{"compound": "alpha-Ti3C2Si", "system": "Ti-site Hf (3-fold site), 1/24 substitution", "method": "HSE06", "remark": "doubtful: it includes the strain energy of another functional's geometry", "substitution energy [eV]": 0.4}
{"compound": "AlZnCuBa", "space_group": "#160", "system": "Al-site Ge, 1/8 substitution", "method": "HSE06", "substitution energy [eV]": -0.1}
{"compound": "NiTi4Zr3Si8", "space_group": "#6", "system": "neutral vacancy on the Si sublattice (site 4 of 8), 32 atoms per supercell", "method": "LDA", "density of states within about 0.4 eV of the Fermi level [states/eV per atom]": 0.615}
{"compound": "NiCo4Ru3Fe2", "space_group": "#6", "method": "PBEsol", "remark": "doubtful: the cell and its end members may not have kept one structure", "energy of mixing from Fe5Co4Ni and Ru5Co4Ni in the P4/m structure [meV/atom]": 65.42}
{"compound": "Cu2CaSi", "space_group": "#194", "method": "PBEsol", "remark": "doubtful", "density of states within about 0.4 eV of the Fermi level [states/eV per atom]": 0.344}
{"compound": "Ga2Al5As4Sb3", "space_group": "R3m", "system": "neutral Sb vacancy (site 3 of 3), 42-atom cell", "method": "TASK", "remark": "doubtful: the moment doesn't fit the electron count, so bands are partly filled on this k-mesh", "net spin moment of the cell [μB]": 0.562, "largest spin moment on one atom [μB]": 0.057}
{"compound": "CuAlS2", "space_group": "P-4m2", "system": "Te substituting for S, 1 in 32", "method": "HSE06", "substitution energy [eV]": 1.4}
{"compound": "TaFeMg2O6", "space_group": "#146", "system": "neutral vacancy on the Ta sublattice, 40 atoms per supercell", "method": "M08-SO", "remark": "not the ground state", "theoretical gap between filled and empty levels [eV]": 2.214, "net spin moment of the cell [μB]": 15, "largest spin moment on one atom [μB]": 4.372}
{"compound": "Nb5B2As", "space_group": "#69", "system": "neutral vacancy on the Nb sublattice (14-fold site), 32 atoms per supercell", "method": "r2SCAN", "density of states within about 0.4 eV of the Fermi level [states/eV per atom]": 0.400}
{"compound": "Hf2Cu2Ga", "space_group": "P4/mbm", "method": "MACE-MPA-0 (machine-learned potential)", "volume [Å³ per atom]": 17}
{"compound": "La3AuO6", "space_group": "P2/m", "method": "HSE06", "theoretical band gap [eV]": 3.3}
{"compound": "Sc2Se", "space_group": "Pnma", "system": "(100) surface, 7.2 Å film", "method": "vdW-DF3-opt1", "work function [eV]": 3.6}
{"compound": "RbC", "space_group": "Pnma", "system": "(010) surface, 4.7 Å film", "method": "PET-OMAD-S (machine-learned potential)", "surface energy [J/m²]": 0.1}
{"compound": "HfRuNiSi2", "space_group": "I-4m2", "system": "neutral Ni-on-Hf antisite, 25-atom cell", "method": "BEEF-vdW", "density of states within about 0.4 eV of the Fermi level [states/eV per atom]": 0.476}
{"compound": "scheelite-type CaMoO4", "space_group": "I41/a", "system": "Zn substituting for Mo, 1 in 4", "method": "optB88-vdW", "remark": "doubtful: it includes the strain energy of another functional's geometry", "substitution energy [eV]": 10.4}
{"compound": "BaSrMgH6", "space_group": "P3m1", "method": "PET-OMAD-S+D3(BJ) (machine-learned potential)", "shear modulus (Hill average) [GPa]": 37.55, "Young's modulus (Hill average) [GPa]": 88.47, "highest zone-centre vibration of the computed cell [cm⁻¹]": 1297, "energy of mixing from Ba2MgH6 and Sr2MgH6 in the P-3m1 structure [meV/atom]": 11.04, "Poisson's ratio (Hill average)": 0.178, "longitudinal speed of sound in a polycrystal [km/s]": 4.960}
{"compound": "Pb4CaS5", "space_group": "#71", "system": "neutral Ca-on-Pb antisite (site 2 of 2), 30-atom cell, μi = μi(pure element)", "method": "HSE06", "remark": "doubtful: it includes the strain energy of another functional's geometry", "formation energy [eV]": -3.4}
{"compound": "B1 YS (001) surface", "system": "film 16.4 angstroms in thickness", "method": "PBEsol", "work function [eV]": 2.4}
{"compound": "AlInS2", "space_group": "#46", "method": "r2SCAN", "electron effective mass [electron masses]": 0.35}
{"compound": "CdCuCsSe2", "space_group": "#12", "system": "neutral vacancy on the Cu sublattice, 30-atom cell, μi = μi(pure element)", "method": "r2SCAN", "formation energy [eV]": 1.1}
{"compound": "Au5Pd5Sr2", "space_group": "#47", "method": "HSE06", "density of states within about 0.4 eV of the Fermi level [states/eV per atom]": 0.253}
{"compound": "AlPd4 (001) surface", "space_group": "#198", "system": "film 6.6 angstroms in thickness", "method": "HISS", "density of states within about 0.2 eV of the Fermi level [states/eV per atom]": 0.261}
{"compound": "CoIrSb2O8", "space_group": "P-1", "method": "PET-OMat-S (machine-learned potential)", "volume [Å³ per atom]": 12}
{"compound": "AgHgSI", "space_group": "P212121", "system": "(010) surface, 11.3 Å film", "method": "HSEsol", "ionization energy [eV]": 6.6}